When BaSr₄O₅ (barium strontium oxide) [C2/m] is calculated with PBEsol, with HSE06's band energies, the relative contribution of acoustic phonons to the resistivity for conduction electrons, to the nearest 5 per cent is 0.00 %, the momentum relaxation time τm of electrons is 16 fs, the mobility of electrons along the most favourable axis, calculated with full matrix elements is 64 cm2/V·s, the absolute value of the Seebeck coefficient S at n = 10¹⁸ cm⁻³ (n-type, same model) is 440 μV/K, the DOS effective mass m*d of electrons with HSE06 band energies is 0.73 m0 and the electron weighted mobility μw (mobility × DOS mass^(3/2)) is 33 cm2/V·s.

We ran Kwant, on bands from HSE06 with spin-orbit coupling on Mg₄SiS₆ [Cc] (remark: or less) and found that its J_peak (forward tunnelling) is -6 log₁₀ of A/cm² and its tunnelling current density under 0.3 V reverse bias is -6 log₁₀ of A/cm².

When Ca2PbGe2 [P4/mbm] is calculated with DFT-r2SCAN, the incompressibility is 48 GPa.

We ran DFT-r2SCAN on RbTbTe₂ (rubidium terbium telluride) [R3̄m] and found that its theoretical density is 5.50 g/cm³ and its energy relative to competing phases is -150 meV/atom.

We ran r2SCAN+rVV10 on Li₂CdI₄ (lithium cadmium iodide) [I4̄2m] and found that its ΔEf is -1.07 eV atom⁻¹.

When Gd₂CoSn₆ intermetallic [Cmmm] is calculated with DFT-r2SCAN, the net magnetic moment μ is 0.00 μB per atom.

When CdS₂O₃·2H₂O [P2₁/c] is calculated with r2SCAN+D4 (remark: without LO-TO splitting), the maximum zone-center phonon frequency (no LO-TO splitting) is 3652 cm-1.

When the (211) surface of MgAs2 [I4122] is calculated with DFT-r2SCAN (remark: may be polar), the surface energy γ is 0.66 J m⁻².

We ran DFT-r2SCAN on Ce₂Ni₃ZnSi₄ (cerium nickel zinc silicide) [P4̄m2] and found that its largest site-resolved magnetic moment is 0.66 μB, its volume magnetization μ0M is 0.00 T, its abs(P(EF)) is 0.00 % and its energy of the lowest non-ferromagnetic order relative to the ferromagnetic state is -9 meV per magnetic atom.

We ran r2SCAN+rVV10 on P₂H [C2/m] and found that its net magnetic moment μ is 0.00 μB per atom.

We ran r2SCAN+U on Cs4FeMo3O12 [Cc] and found that its theoretical density is 4.24 g/cm³ and its energy relative to competing phases is 7 meV/atom.

We ran DFT-r2SCAN on NiZnAl₄ intermetallic [I4₁/amd] and found that its shear modulus G is 57 GPa and its E is 144 GPa.

When SrNb₆O₁₆ (strontium niobium oxide) [Amm2] is calculated with r2SCANh, the ion-clamped dielectric constant is 5.32, the minimum optical phonon frequency at q = 0 is -215 cm-1 and the highest Γ-point phonon frequency including LO–TO splitting is 964 cm-1.

We ran r2SCAN with the gap of HSE06, with independent particles on LaSiTe₃ [P2₁/c] and found that its extinction coefficient k of the film at 365 nm is 1.36 and its film RI at 365 nm is 3.61.

We ran r2SCAN with the gap of G₀W₀@r2SCAN, with independent particles on cubic double perovskite lead scandium tantalum oxide (gap: G0W0) and found that its max. principal optical refractive index extrapolated to zero photon energy is 2.39 and its oscillator energy in the single-oscillator model of refractive index dispersion is 7.3 eV.

We ran DFT-r2SCAN on NdThCo₄ intermetallic [R3m] and found that its incompressibility is 97 GPa.

When Y₂Fe₅Ni₃B₂ (yttrium iron nickel boride) [P6mm] is calculated with Meep, on r2SCAN, the polarization extinction ratio (PER) of the wire grid at 193 nm is 16.7 dB and the wire-grid transmittance T at λ = 193 nm is 27 %.

We ran DFT-r2SCAN on AlZnSbTe [R3m] and found that its κph,a (300 K, r2SCAN BTE) is 16.05 W m⁻¹ K⁻¹, its lattice thermal conductivity along the b axis at room temperature (BTE, r2SCAN) is 16.05 W m⁻¹ K⁻¹, its κph ∥ c (300 K, BTE, r2SCAN) is 14.43 W m⁻¹ K⁻¹, its phonon mean-free-path at a normalised accumulated thermal conductivity of 0.5 at room temperature (Peierls–Boltzmann equation, r²SCAN) is 91.8 nm, its isotope-pure κph at room temperature, averaged over directions (BTE, r2SCAN) is 16.13 W m⁻¹ K⁻¹ and its proportion of the scattering of heat-conducting phonons due to four-phonon processes at room temperature with the r²SCAN meta-GGA is 15 %.

When YSr₂SbO₆ [Fm3̄m] is calculated with DFT-r2SCAN, the shear modulus G is 73 GPa and the E is 189 GPa.

When the (110) surface plane of MgHgZn₂S₄ (magnesium mercury zinc sulfide) [I4̄] is calculated with DFT-r2SCAN (remark: perhaps lowered by a distortion), the surface energy γ is 0.83 J m⁻².

We ran strained cells' levels (r2SCAN, without spin-orbit coupling) on Cu2CdSiSe4 [I-42m] (temperature: 300, bands: hse06, carriers: holes, doping: 19) and found that its hole deformation potential is 1.6 eV.

We ran linear response in r2SCAN on VMoB₂ (vanadium molybdenum boride) [Amm2] (spin-orbit: if heavy) and found that its electron-phonon coupling parameter λel-ph is 0.435.

When lutetium sesquioxide (Lu₂O₃) [Ia3̄] is calculated with MPB, on r2SCAN with the gap of HSE06, the shortest anomalous-dispersion wavelength λ_min of a waveguide is 557 nm.

We ran r2SCAN+rVV10 on dolomite calcium magnesium dicarbonate [R3̄] and found that its ΔEf is -2.37 eV atom⁻¹. Experimentally, it has a formation enthalpy of -556 kcal/mol (298 K).

When Pt₇Cu₅ intermetallic [Pmm2] is calculated with r2SCAN+rVV10, the shear modulus G is 76 GPa and the E is 205 GPa.

We ran r2SCAN+rVV10 on MgZnTe2 [Pmn21] and found that its κph,a (300 K, r2SCAN BTE) is 11.95 W m⁻¹ K⁻¹, its lattice thermal conductivity along the b axis at room temperature (BTE, r2SCAN) is 10.35 W m⁻¹ K⁻¹, its κph ∥ c (300 K, BTE, r2SCAN) is 10.63 W m⁻¹ K⁻¹, its phonon mean-free-path at a normalised accumulated thermal conductivity of 0.5 at room temperature (Peierls–Boltzmann equation, r²SCAN) is 269.7 nm, its isotope-pure κph at room temperature, averaged over directions (BTE, r2SCAN) is 11.33 W m⁻¹ K⁻¹ and its four-phonon (4ph) share of scattering among the phonons responsible for heat transport at room temperature from the Peierls–Boltzmann equation in r2SCAN is 18.0 %.

We ran HSE06, on the structure from r2SCAN+U on murdochite-type MnNi₆O₈ and found that its ion-clamped dielectric constant is 5.00.

When the (100) surface of Mg5Rh6Ge [Immm] is calculated with DFT-r2SCAN, the workfunction is 4.30 eV.

When YTlSn [Cmcm] is calculated with r2SCAN+rVV10, the theoretical density is 8.62 g/cm³, the energy relative to competing phases is 54 meV/atom, the cohesion energy is 3.93 eV atom⁻¹ and the DOS at the Fermi level is 0.53 per eV per atom.

We ran derived from displacements and Berry phases for the dielectric response (r2SCAN) on double perovskite TiZnGd₂O₆ and found that its lowest IR-active phonon frequency is 100 cm-1.

We ran r2SCAN+rVV10 on ZrIr₃Si₂ (zirconium iridium silicide) [C2/m] and found that its net magnetic moment μ is 0.00 μB per atom.

We ran DFT-r2SCAN on barium zinc tungstate (Ba₂ZnWO₆) [Fm3̄m] and found that its ΔEf is -2.71 eV atom⁻¹.